Computed values

PdTa₂S₃Se₃, two-dimensional (2D) nanosheet by PBEsol (remark: doubtful) => work function 5.47 eV
SnMoS2Se2, sheet by LDA => work function 5.91 eV
ReSSe, two-dimensional (2D) nanosheet by r2SCAN (remark: doubtful) => work function 4.24 eV
NbWS₂Se₂, two-dimensional (2D) nanosheet, -0.75% in-plane biaxial strain by PBEsol (remark: doubtful) => work function 5.81 eV
GeSb₂Se₄, two-dimensional (2D) nanosheet, +2.4% in-plane biaxial strain by rev-vdW-DF2 (remark: doubtful) => work function 5.94 eV
SbGaSe₂Te, two-dimensional (2D) nanosheet by LDA (remark: doubtful) => work function 4.58 eV
RuFeCS, two-dimensional (2D) nanosheet by PBE => work function 5.03 eV
GeSSe, two-dimensional (2D) nanosheet, -1.5% in-plane biaxial strain by PBEsol (remark: doubtful: the k-mesh, or the interpolation on it, may be too coarse) => work function 5.69 eV
MoZrTaSe₆, two-dimensional (2D) nanosheet by r2SCAN (remark: doubtful) => work function 5.24 eV
Si, two-dimensional (2D) nanosheet by MS2 (remark: doubtful) => work function 4.53 eV
SnNiBr₄, two-dimensional (2D) nanosheet, using the CoNiBr₄ cell parameters by vdW-DF-cx => work function 5.40 eV
NbMoSe₂Te₂, two-dimensional (2D) nanosheet by r2SCAN (remark: doubtful) => work function 5.13 eV